DFT results

[LAK on r2SCAN geometries] a-InGaZnO (In:Ga:Zn = 2:1:1), In atom (bonded to 5 O; 3.32 Å from the defect) at an O vacancy (charge +2; the missing O was bonded to 1 In and 2 Ga; nearest metals In at 2.1 Å, Ga at 2.6 Å, Ga at 2.7 Å, Zn at 3.2 Å and In at 3.3 Å) (remark: such values missed their lab check, which had only other elements; a learned potential made the glass): quadrupole coupling constant C_Q of ¹¹⁵In = 206 MHz
[HSE06 on r2SCAN geometries] InGaZnO4 (amorphous), In atom (bonded to 6 O; 3.20 Å from the defect) at an O vacancy holding one H (charge -1; as H on metal; the missing O was bonded to 1 In and 3 Zn; nearest metals In at 1.4 Å, Zn at 2.2 Å, Zn at 2.4 Å, Zn at 3.0 Å and In at 3.2 Å) (remark: such values missed their lab check, which had only other elements; a learned potential made the glass; metals trap two of the electrons, and in HSE06 such forms are almost never as stable as charge +1; includes a lasting rearrangement of the glass): quadrupole coupling constant C_Q of ¹¹⁵In = -123 MHz
[r²SCAN] amorphous In-Ga-Zn oxide (In:Ga:Zn = 10:1:1), In atom (bonded to 4 O and 1 H; to 5 O without the defect; 1.95 Å from the defect) at interstitial H (charge -1; as H on metal; nearest metals In at 1.9 Å, In at 1.9 Å, In at 2.4 Å, Zn at 2.7 Å and In at 3.0 Å) (remark: such values missed their lab check, which had only other elements; a learned potential made the glass; usually not the lowest form at this charge): quadrupole coupling constant C_Q of ¹¹⁵In = 302 MHz, electric-field-gradient (EFG) asymmetry η = 0.58
[LAK on r2SCAN geometries] In2O3 (amorphous), In atom (neighbours O at 2.09, 2.12, 2.14, 2.17 and 2.20 Å; nearest metal In at 3.09 Å; 2.15 Å from the defect) at an O vacancy (charge +2; the missing O was bonded to 3 In; nearest metals In at 2.2 Å, In at 2.6 Å, In at 2.7 Å, In at 3.4 Å and In at 3.7 Å) (remark: such values missed their lab check, which had only other elements; a learned potential made the glass; includes a lasting rearrangement of the glass): quadrupole coupling constant C_Q of ¹¹⁵In = 303 MHz, electric-field-gradient (EFG) asymmetry η = 0.54
[r2SCAN with semicore states] a-InGaZnO (In:Ga:Zn = 2:2:1), In atom (bonded to 5 O at 2.05 to 2.31 Å), quenched structure 5, no defects (remark: such values missed their lab check, which had only other elements; a learned potential made the glass): quadrupole coupling constant C_Q of ¹¹⁵In = -360 MHz